| Formula | Case | Theory | Ground-state partial charge on tellurium from Bader analysis [e] | Shift in the QTAIM atomic charge of Te from its value in the defect-free crystal [e] |
|---|---|---|---|---|
| zinc-blende CdTe | Va_Te defect, charge +2, atom: Te with 4 Cd at 2.76 to 2.88 Å, 4.7 Å from the defect | r²SCAN | -0.58 | 0.02 |